SiC [F-43m], interstitial Cu at the intrinsic stacking fault on (111), charge +1, relative to its lowest site in the bulk on the polar fault's lower-energy side | HSE06 on r2SCAN geometries (VASP) (remark: not checked against measurements; uncertain by about 0.01 eV from the potential step across the fault) | defect site energy at a distance of 1.6 Å from the central plane of the fault in the cation-face direction (coordination: 3 C) 0.335 eV | defect site energy at a distance of 4.1 Å from the central plane of the fault in the cation-face direction (coordination: 4 C) 0.012 eV
copper (Cu) [Fm-3m], foreign Sb atom on the (111) crystal face, unreconstructed vicinal (557) surface, A-type steps, terrace width 12.4 Å, one Sb per 7.6 Å of step length, relative to Sb substituting for a surface Cu atom at the terrace center | r2SCAN+rVV10 on rescaled PBEsol geometries (remark: not checked against measurements) | site energy for substitution of a step-edge Cu atom -0.45 eV | site energy for substitution of a top-layer Cu atom at the foot of the step 0.51 eV | site energy E_site as an adatom attached to the step edge (bulk reference for the extra host Cu atom) -0.27 eV | E_site (solute adatom on the terrace, μ_Cu = E_bulk per atom) 0.56 eV
metallic silver (Ag) [Fm-3m], zinc on a silver site at a coherent twin boundary (CTB) on (111), ΔE = E(site) − E(bulk site) | PBEsol on rescaled r2SCAN geometries (VASP) (remark: not checked against measurements) | site energy at 0.0 Å from the fault center (hexagonal stacking) -0.015 eV | site energy at 2.4 Å from the fault center (cubic stacking) -0.004 eV
gold (Au) [Fm-3m], silicon on a gold site at a coherent twin boundary (CTB) on (111), ΔE = E(site) − E(bulk site) | r2SCAN (VASP) (remark: not checked against measurements) | site energy at 0.0 Å from the fault center (hexagonal stacking) -0.022 eV | site energy at 2.4 Å from the fault center (cubic stacking) -0.013 eV | site energy at 4.8 Å from the fault center (cubic stacking) -0.002 eV
InP [F-43m], Mn on In's site at the intrinsic stacking fault on (111), charge -1, relative to its site in the bulk on the polar fault's lower-energy side | PBEsol on rescaled r2SCAN geometries (VASP) (remark: not checked against measurements; uncertain by about 0.005 eV from the potential step across the fault) | E_seg (hexagonal stacking, 0.4 Å from the fault midplane toward the cation face) 0.031 eV | segregation energy E_seg (negative if favourable) in locally hexagonal stacking, 3.0 Å from the fault centre on the anion-face side 0.008 eV
molybdenum (Mo) [Im-3m], foreign Pt atom on the (110) crystal face, unreconstructed vicinal (5 4 -1) surface, steps along [1-11], terrace width 11.5 Å, one Pt per 8.1 Å of step length, relative to Pt substituting for a surface-layer Mo atom at the terrace center | RPBE on rescaled PBEsol geometries (remark: not checked against measurements) | site energy for substitution of a step-edge Mo atom -0.24 eV | site energy for substitution of a top-layer Mo atom at the foot of the step 0.55 eV | site energy E_site as an adatom attached to the step edge (bulk reference for the extra host Mo atom) -0.06 eV | E_site (solute adatom on the terrace, μ_Mo = E_bulk per atom) 0.20 eV
gallium(III) antimonide (GaSb) [F-43m], interstitial lithium at a (110) antiphase domain boundary, charge state +1, relative to its most stable bulk site | PBEsol on rescaled r2SCAN geometries (VASP) (remark: not checked against measurements) | site energy ΔE with a coordination shell of 3 Ga and 1 Sb, 1.1 Å from the central plane of the planar defect 0.015 eV | site energy ΔE with a coordination shell of 4 Ga and 6 Sb, 3.2 Å from the central plane of the planar defect -0.042 eV